Calculated properties

SnHg3Se4 in I-42m, (100) surface, 15.7 Å film
functional: HSE06
remark: doubtful: it includes the strain energy of another functional's geometry
surface energy γ: 0.2 J/m2